First-principles data

Formula	Space group	Case	Theory	Remark	Result
gaseous TiCl(OMe)3	-	name: chlorotrimethoxotitanium	binary-encounter-Bethe (BEB) theory on Hartree-Fock orbitals with an ωB97M-V threshold	not checked against measurements; Hartree-Fock's electronic state may differ from DFT's	peak total electron-impact ionization cross section 18.7 Å²; electron energy at the peak of the ionization cross section 84 eV
CaF2-type cobalt disilicide	-	point defect He_{i}, at the energy minimum of the migration path	r2SCAN	not checked against measurements	isotropic principal value of the elastic dipole (positive if it expands the crystal) 4.7 eV
substrate-free HfO2 film with a thickness of 7 cation layers, cut parallel to the (001) plane of the polar Pca21 crystal	-	c as the polar axis, unpassivated, surface polarity assigned as cleaved	r2SCAN+rVV10	not checked against measurements; the film left that phase as it relaxed, and what it became depends on the search	excess stress per face along the cell's 5.01 Å edge (positive if tensile) -0.50 N/m; excess stress per face perpendicular to the cell's 5.01 Å edge (positive if tensile) 4.93 N/m; magnitude of the shear excess stress per face along the cell's 5.01 Å edge 0.74 N/m
the Ni adatom on Al-terminated CsCl-type NiAl(100)	-	ideal cut, lowest-energy termination	PBEsol	not checked against measurements; this ideal face wouldn't be stable in equilibrium	effective formation energy (against the bulk, stoichiometric crystal at 300 °C) 0.36 eV
a free-standing (101) film of 5 cation layers cut from tetragonal (P42/nmc) Hf0.5Zr0.5O2	-	indexed on a 3.6 × 3.6 × 5.2 Å cell, Hf and Zr in alternate planes, with 4 HF taken up on each face per 45 Å² cell	r2SCAN+rVV10	not checked against measurements; it may have no barrier to the lower form; sensitive to the arrangement of H; only metastable	mean bond length in cation layer 1 (counted from the face with the higher vacuum level) 2.090 Å; mean bond length in cation layer 2 (counted from the face with the higher vacuum level) 2.145 Å; mean bond length in cation layer 3 (counted from the face with the higher vacuum level) 2.146 Å; mean bond length in cation layer 4 (counted from the face with the higher vacuum level) 2.146 Å; mean bond length in cation layer 5 (counted from the face with the higher vacuum level) 2.091 Å
amorphous 10:1:1 indium-gallium-zinc oxide	-	quenched sample no. 1, free of defects	HSE06 ΔSCF on r2SCAN geometries	such values missed their lab check; a learned potential made the glass	change in the mean binding-energy difference O 1s less In 3d (relative to crystalline In2O3) -0.06 eV; change in the mean binding-energy difference O 1s less Ga 2p (relative to crystalline β-Ga2O3) -0.48 eV; change in the mean binding-energy difference O 1s less Zn 2p (relative to crystalline ZnO) -0.49 eV
Σ7 (321)[-111] symmetric tilt grain boundary in fcc Au	-	-	PBEsol + SOC + Landauer transport	the same calculation in r2SCAN missed its lab check	specific resistance 0.323 fΩ m²; mean electron reflection probability 22.1 %; Landauer conductance per area 0.6831 ×10¹⁵ S/m²
aqueous conversion of [VO2(C2O4)(H2O)]⁻ (distorted trigonal bipyramidal, singlet, ligand bound by 2 carboxyl O) to [VO(C2O4)(OH)2(H2O)]⁻ (octahedral, singlet, ligand bound by 2 carboxyl O)	-	balanced by liquid water; ligand, in any protonation state: oxalate	r2SCAN-D4/SMD//B3LYP-D4 with no outer waters	not checked against measurements	standard Gibbs energy change at 25 °C -0.7 kJ/mol
gas-phase dissociative ionization e⁻ + Ga(MeCp)Me → Ga(MeCp)⁺ + CH3 + 2 e⁻	-	-	B2GP-PLYP-D3(BJ)//ωB97X-D3(BJ)	not checked against measurements	thermochemical threshold energy at 0 K 8.12 eV
surface reaction Ir(CH2CHCH2)3_ads → Ir(CH2CHCH2)2(CH2CHCH)_ads + H_ads on single-crystal Ir(211)	-	-	RPBE//rev-vdW-DF2	this method puts whole depositions too far uphill	reaction energy (each species adsorbed separately) -0.63 eV
gas-phase reaction BMe2(CH2tBu) → BMe2 + CH2tBu	-	-	a collision-limit estimate on ωB97M(2)//PBE0-D3(BJ)	not checked against measurements	log10 of an upper bound on the high-pressure rate constant in s⁻¹ (200 °C) -25.9; log10 of an upper bound on the high-pressure rate constant in s⁻¹ (300 °C) -17.8; log10 of an upper bound on the high-pressure rate constant in s⁻¹ (400 °C) -12.1
hydroxylated monoclinic ZrO2 (-111) surface with a bridging OH density of 4.5 nm⁻²	-	reaction O-H* + Hf(NMe2)4 → O-Hf(NMe2)3* + HNMe2 (Hf(NMe2)4 = tetrakis(dimethylamido)hafnium) at a full inhibitor layer of butanethiol (bound by BuSH + OH* → C4H9S* + H2O; 3.0 per nm²), less one molecule per cell,, lateral cell area: 1.33 nm²	HSE06-D3(BJ)//r2SCAN+rVV10	not checked against measurements	reaction energy (from the separated reactants to the adsorbed products) -1.32 eV
hawleyite (cadmium sulfide)	-	point defect P_{Cd}	HSE06	this charge state isn't settled	distance from the P atom to its nearest neighbour, S (charge +3) 2.08 Å; displacement of the P atom from the lattice site (charge +3) 0.02 Å; distance from the P atom to its nearest neighbour, S (charge +1) 2.18 Å; displacement of the P atom from the lattice site (charge +1) 0.11 Å
wurtzite beryllium oxide	P6_3mc	point defect F_{O}, q = +1	r2SCAN	such values missed their lab check	initial-state O 1s binding-energy shift from the perfect crystal (mean over 12 atoms 2.7 Å from the defect's centre) 0.78 eV
α-cristobalite SiO2(101) with 4.9 single silanols per nm²	-	surface O atom (bonded to Si, and to Mg of the adsorbate; 0.3 Å below the adsorbate-free surface's top heavy atom) beside the adsorbed product of the step O-Mg(C5H5)* + NH3 → O-Mg(NH2)* + CpH (earlier: MgCp2 binds at O-H and loses Cp as CpH), coverage 0.61 per nm²	r2SCAN ΔSCF on r2SCAN+rVV10 geometries	its lab check passed, but had no case like this; the product may have lower forms	core-level O 1s binding energy (from the vacuum level of the adsorbate-free surface, calibrated to one measured line) 536.35 eV; core-level O 1s binding-energy shift (relative to the substrate's own line) -1.62 eV; initial-state part of the O 1s shift (relative to the substrate's own line) -1.40 eV; final-state (screening) part of the O 1s shift (relative to the substrate's own line) -0.22 eV
the gas-phase dissociative ionization e⁻ + NbI3 → NbI2 + I⁺ + 2 e⁻	-	-	ωB97M-V//ωB97X-D3(BJ)	not checked against measurements; includes a large, rough spin-orbit shift	thermochemical threshold energy at 0 K 13.15 eV
solid W(C4H6F3O)4O (C4H6F3O has SMILES CC(C)([O-])C(F)(F)F)	-	molecular solid, C2/c, 2 f.u. per primitive cell	r2SCAN-D4//rev-vdW-DF2	the same calculation in rev-vdW-DF2 missed its lab check on differences between like compounds	static sublimation energy (no vibrations) 115.4 kJ/mol; sublimation enthalpy at 298 K 111.3 kJ/mol; D4 dispersion part of the static sublimation energy 73.5 kJ/mol
amorphous InGaZnO4 generated with a cooling rate of 3 K/ps	-	Ga atom (bonded to 6 O; 4.00 Å from the defect) at an O vacancy (charge +2; the missing O was bonded to 2 In, 1 Ga and 1 Zn; nearest metals In at 2.0 Å, Zn at 2.1 Å, Ga at 2.3 Å, In at 2.8 Å and In at 2.8 Å)	r2SCAN	not checked against measurements; a learned potential made the glass; includes a lasting rearrangement of the glass; without the cell's charged background, about 0.2 eV higher per unit of positive charge; with the core hole its sign may differ	initial-state Ga 1s binding-energy shift (relative to its element's mean in the defect-free film) -0.05 eV; initial-state Ga 1s binding-energy shift (relative to the same atom without the defect) -0.15 eV
In-Zn-O in the amorphous phase (In:Zn at. ratio 2:1)	-	metal with the most spin at interstitial H (charge 0; with a neutral H atom or a hole on O)	LAK on r2SCAN geometries	a learned potential made the glass; the isotropic part lacks core polarization; such forms are almost never the stable ones; most sites ionize in HSE06	isotropic ⁶⁷Zn hyperfine coupling (mean over 4 sites where that is Zn) -51.0 MHz; isotropic ⁶⁷Zn hyperfine coupling (lowest of 4 sites where that is Zn) -77.0 MHz; isotropic ⁶⁷Zn hyperfine coupling (highest of 4 sites where that is Zn) -31.0 MHz; scatter (1σ) of the isotropic ⁶⁷Zn hyperfine coupling (over 4 sites where that is Zn) 23 MHz
otherwise H-terminated 4H-SiC(000-1)	-	reaction SiHCl3(g) → SiCl3* + H* (dissociative adsorption) at two neighbouring top atoms (bare C and bare C), 0.98 nm² slab cell	RPBE//r2SCAN+rVV10	not checked against measurements	adsorption energy before reaction (negative if bound) 0.17 eV; reaction energy (from the separated reactants to the product) -3.22 eV
amorphous Ga2O3	-	O atom (bonded to 4 Ga; 2.48 Å from the defect) at an O vacancy holding one H (charge -1; as H on metal; the missing O was bonded to 3 Ga; nearest metals Ga at 1.7 Å, Ga at 1.9 Å, Ga at 2.2 Å, Ga at 2.7 Å and Ga at 3.2 Å)	r2SCAN	such values missed their lab check; a learned potential made the glass; metals trap two of the electrons, and in HSE06 such forms are almost never as stable as charge +1	quadrupole coupling C_Q of ¹⁷O 4.03 MHz; field-gradient asymmetry η 0.07
the reaction Al(CH3)F* → Al(CH3)* + F* on Al-terminated RuAl(100)	-	-	rev-vdW-DF2	this method puts whole depositions too far uphill	reaction energy (each species adsorbed separately) 0.66 eV
non-crystalline Si2N2O	-	one Ar atom	r2SCAN on r2SCAN+rVV10 geometries	not checked against measurements; a learned potential made the glass	barrier to permeation (highest point of the easiest path through the glass, relative to the free gas, median over 5 cells) 5.13 eV
c-boron nitride	-	vacancy on B's site, q = -3	PBEsol	a lower structure may have been missed; this charge state may not be the stable one	distance from the vacant site to N (the 4 nearest N) 1.69 Å